Simulation summary

Within ωB97M-V//ωB97X-D3(BJ), the gas-phase dissociative ionization e⁻ + PCl2(NEtMe) → PCl(NEtMe) + Cl⁺ + 2 e⁻ (remark: not checked against measurements) is found to have a thermochemical threshold energy at 0 K of 16.55 eV.
Within r2SCAN+rVV10, the reaction Si2H6(g) → Si2H5* + H* (dissociative adsorption) at the two atoms of one dimer (bare Si and bare Si) on adsorbate-free Si₀.₅Ge₀.₅(001)-(2×1) (2.46 nm² slab cell) (remark: one random arrangement of the alloy) is found to have a Si-Si distance at the transition state (a bond that the reaction forms) of 2.79 Å, a H-Si distance at the transition state (a bond that the reaction forms) of 1.60 Å, a Si-H distance at the transition state (a bond that the reaction breaks) of 1.73 Å and a lower bound on the transition state's imaginary frequency of 137 cm-1.
the rupture of the Si–Cl bond on acid (H₃O⁺) hydrolysis of SiH₃-Cl in water (3 additional explicit H₂O, etchant at 1 mol L⁻¹, associative reaction path) was studied in DLPNO-CCSD(T)/CBS//B3LYP-D4 plus ωB97M-V/SMD solvation (remark: this method missed its lab check; no saddle was found, so a constrained structure stands in for it; probably too high, as the hydronium must stay beside the bond), where its Gibbs energy of the first transition state relative to the separated reactants (Si-O forms, 25 °C) equals 53.0 kJ/mol.
an unsupported 6-cation-layer (011) slab cleaved from ferroelectric o-HfO₂ (Pca21) (polar c axis, bare surfaces) was studied in HSE06 on r2SCAN+rVV10 geometries (remark: not checked against measurements), where its energy of the crystal that it was cut from relative to the bulk monoclinic (P21/c) phase equals 72.4 meV per cation.
The reaction GaCl* + F* + SiCl4(g) → GaCl2* + SiFCl3(g) at a top Ga atom (originally bonded to 3 F and 2 O) on fluorinated (010)-oriented beta-phase Ga₂O₃, fluorine areal density 11.6×10¹⁴ cm⁻² (lateral cell area of 1.37 nm²) was studied in HSE06-D3(BJ)//r2SCAN+rVV10 (remark: not checked against measurements; a state may be metastable; the surface is metastable, as it has a lower form), where its reaction energy of the ligand's uptake equals -0.60 eV.
Within DLPNO-CCSD(T)/CBS//B3LYP-D4 plus ωB97M-V/SMD solvation, the process Si(NH₂)₄ + H₂O₂ → NH₃ + Si(NH₂)₃(OOH) in the aqueous phase (purely implicit solvation in pure water, undissociated molecules at 1 M) (remark: checked against only a few measurements) is found to have a Gibbs energy of reaction at 25 °C of -36.5 kJ/mol.
the C₂H₆O₇P₂²⁻ anion in an aqueous medium (singlet, protonated at alcohol O and phosphoryl O ×2; ligand, in any protonation state: 1-hydroxyethane-1,1-diphosphonate) was studied in ωB97M-V/SMD//B3LYP-D4 with no outer waters, where its intrinsic atomic orbital charge on the most negative donor atom equals -1.14 e and its intrinsic atomic orbital charge on the most positive H equals 0.421 e.
Within PBEsol + Boltzmann transport with a constant mean free path, LaSn2 (Cmmm) (r2SCAN structure, axes a < c < b) (remark: the same calculation in r2SCAN missed its lab check) is found to have an ordinary weak-field Hall coefficient at 295 K (negative if electron-like) (field along a) of 7.56 ×10⁻¹⁰ m³/C, an ordinary weak-field Hall coefficient at 295 K (negative if electron-like) (field along b) of -3.25 ×10⁻¹⁰ m³/C, an ordinary weak-field Hall coefficient at 295 K (negative if electron-like) (field along c) of 1.69 ×10⁻¹⁰ m³/C and an ordinary weak-field Hall coefficient at 295 K (negative if electron-like) (averaged over directions) of 2.00 ×10⁻¹⁰ m³/C.